First-principles data

Task: estimate the r2SCAN result for Y₃GaN (1 1 0) (Pm-3m, cubic) (outermost layer a half-occupied layer of Y, subsurface YGaN).
Answer: vertical relaxation of surface yttrium (negative towards the centre of the slab) -0.34 angstrom

Task: estimate the r2SCAN result for Sr₂Pt₂Cd (0 1 1) (Immm, orthorhombic) (outermost layer a half-occupied layer of Cd, subsurface Pt).
Answer: vertical relaxation of surface cadmium (negative towards the centre of the slab) -0.09 angstrom

Task: estimate the r2SCAN result for BaSr₃O₄ (1 3 0) (Cmmm, orthorhombic) (outermost layer a half-occupied layer of BaSr, subsurface O).
Answer: vertical relaxation of surface barium (negative towards the centre of the slab) -0.03 angstrom and vertical relaxation of surface strontium (negative towards the centre of the slab) 0.00 angstrom

Task: estimate the r2SCAN+U result for Fe₂ScF₉ (01-11) (P-3m1, trigonal) (outermost layer a half-occupied layer of F, subsurface Fe₂ScF₆).
Answer: vertical relaxation of surface fluorine (negative towards the centre of the slab) -0.06 angstrom

Task: estimate the r2SCAN result for the (010) surface of Sc2ZrMoO8 (Cmmm) (ending in 2 O over Sc2ZrMoO4).
Answer: vertical relaxation of surface oxygen (negative towards the centre of the slab) 0.02 angstrom

Q: What does r2SCAN give for LaRhSn₂ (0 1 0) (Cmcm, orthorhombic) (outermost layer Sn, subsurface La)?
A: The vertical relaxation of surface tin (negative towards the centre of the slab) is -0.07 angstrom.

Task: estimate the r2SCAN result for SrFe₂P₂ (1 0 1) (I4/mmm, tetragonal) (outermost layer P, subsurface Fe).
Answer: vertical relaxation of surface phosphorus (negative towards the centre of the slab) -0.01 angstrom

Q: What does r2SCAN+U give for the (01-12) surface of Fe2(SO4)3 (R-3) (ending in half a plane of O over O)?
A: The vertical relaxation of surface oxygen (negative towards the centre of the slab) is 0.10 angstrom.

Task: estimate the r2SCAN result for La₂Ni₅B₄ (2 0 -1) (C2/m, monoclinic) (outermost layer B, subsurface La).
Answer: vertical relaxation of surface boron (negative towards the centre of the slab) -0.15 angstrom

Q: What does r2SCAN give for B2 YbAg (1 1 1) (outermost layer a half-occupied layer of Ag, subsurface Yb)?
A: The vertical relaxation of surface silver (negative towards the centre of the slab) is -0.36 angstrom.

Q: What does r2SCAN give for the (1 0 1) surface of nickel monoboride (NiB) (I4₁/amd, tetragonal) (outermost layer Ni, subsurface B and Ni)?
A: The vertical relaxation of surface nickel (negative towards the centre of the slab) is -0.22 angstrom.

Task: estimate the r2SCAN+rVV10 result for the (0 0 1) surface of zinc hexafluoroantimonate (ZnSb₂F₁₂) (P-1, triclinic) (outermost layer F, subsurface F, F and Sb).
Answer: vertical relaxation of surface fluorine (negative towards the centre of the slab) 0.01 angstrom

Task: estimate the r2SCAN+rVV10 result for the (010) surface of CsPbPSe4 (Pnma) (ending in half a plane of Se over CsPbPSe2).
Answer: vertical relaxation of surface selenium (negative towards the centre of the slab) -0.13 angstrom

Q: What does r2SCAN+rVV10 give for Cs₃Au₂Br₁₁ (0 1 0) (P2₁/c, monoclinic) (outermost layer Br, subsurface Cs)?
A: The vertical relaxation of surface bromine (negative towards the centre of the slab) is 0.77 angstrom.

Q: What does r2SCAN give for matlockite-type calcium fluorochloride (0 0 1) (outermost layer Cl, subsurface Ca)?
A: The vertical relaxation of surface chlorine (negative towards the centre of the slab) is 0.08 angstrom.

Task: estimate the r2SCAN result for Ba₄BiO₆ (11-20) (R-3c, rhombohedral) (outermost layer Ba₂O₂, subsurface Ba).
Answer: vertical relaxation of surface oxygen (negative towards the centre of the slab) -0.13 angstrom and vertical relaxation of surface barium (negative towards the centre of the slab) -0.24 angstrom

Task: estimate the r2SCAN result for the (10-14) surface of SrAuAl4Ge2 (R-3m) (ending in Al over Al and Ge).
Answer: vertical relaxation of surface aluminum (negative towards the centre of the slab) -0.28 angstrom

Q: What does r2SCAN give for the (100) surface of Bi2(SO4)(TeO3)2 (C2/c) (ending in O over O and Bi)?
A: The vertical relaxation of surface oxygen (negative towards the centre of the slab) is 0.09 angstrom.

Q: What does r2SCAN give for Ba₃Sn₂ (1 0 2) (P4₃2₁2, tetragonal) (outermost layer Ba, subsurface Ba and 2 Ba)?
A: The vertical relaxation of surface barium (negative towards the centre of the slab) is -0.09 angstrom.

Task: estimate the r2SCAN result for RbCuO (1 1 0) (I4/mmm, tetragonal) (outermost layer 2 Rb, subsurface CuO₂).
Answer: vertical relaxation of surface rubidium (negative towards the centre of the slab) 0.07 angstrom

Task: estimate the r2SCAN+rVV10 result for the (111) surface of C22H24CuN4O4 (P-1) (ending in H over half a plane of H, half a plane of H and NH).
Answer: vertical relaxation of surface hydrogen (negative towards the centre of the slab) -0.16 angstrom

Task: estimate the r2SCAN+rVV10 result for Rb₂C₆O₄Br₂·2H₂O (1 1 -1) (P2₁/c, monoclinic) (outermost layer Br (out of BrH), subsurface a half-occupied layer of Rb₂O₂, H (out of BrH) and OH).
Answer: vertical relaxation of surface bromine (negative towards the centre of the slab) -0.01 angstrom

Q: What does r2SCAN give for MgB₂C₂ (0 0 1) (Cmce, orthorhombic) (outermost layer a half-occupied layer of Mg, subsurface BC₃, B₆C₂ and BC₃)?
A: The vertical relaxation of surface magnesium (negative towards the centre of the slab) is -0.15 angstrom.

Task: estimate the r2SCAN result for the (2 1 0) surface of magnesium tetraborate (MgB₄O₇) (Cmcm, orthorhombic) (outermost layer O (out of B₃O₆), subsurface BO, B₂O₃ (out of B₃O₆), Mg, BO₃ (out of B₃O₆), BO, B₃O₅ (out of B₃O₆) and Mg).
Answer: vertical relaxation of surface oxygen (negative towards the centre of the slab) -0.02 angstrom